First-principles data

## amorphous SiBCN with 8 at.% H (Si28B24N54C8H10 model), reaction B-N + H2 → B-H + H-N of one molecule with one B-N bond, at one 1.49 Å bond picked as typical, with the attacked B bonded to 2 N and 1 C, and the leaving N to 1 B and 2 Si at angles of 104° and 129° to the bond, in the product
r2SCAN+rVV10 results
remark: the glass is a bond-switching model
Bader charge of the attacked B: 2.04 e
Bader charge of the leaving N: -2.02 e
Bader charge of the molecule's attacking H: -0.63 e
Bader charge of the transferred H: 0.42 e

## borosilicate glass with an atomic ratio B:Si = 4:15 (modeled as Si30B8O72), reaction B-O + HF → B-F + H-O of one molecule with one B-O bond, at one 1.38 Å bond picked for a low product, with the attacked B bonded to 3 O, and the leaving O to 2 B at an angle of 130° to the bond, at the transition state
r2SCAN+rVV10 results
remark: the glass is a bond-switching model
Bader charge of the attacked B: 2.44 e
Bader charge of the leaving O: -1.56 e
Bader charge of the molecule's F: -0.77 e
Bader charge of the transferred H: 0.70 e

## B/P co-doped amorphous silica (3 B and 2 P per 14 Si, Si28B6P4O75 supercell), reaction B-O + H2O → B-OH + H-O of one molecule with one B-O bond, at one 1.36 Å bond picked for a low transition state, with the attacked B bonded to 3 O, and the leaving O to 1 B and 1 Si at an angle of 160° to the bond, before the molecule comes
r2SCAN+rVV10 results
remark: the glass is a bond-switching model
Bader charge of the attacked B: 2.44 e
Bader charge of the leaving O: -1.64 e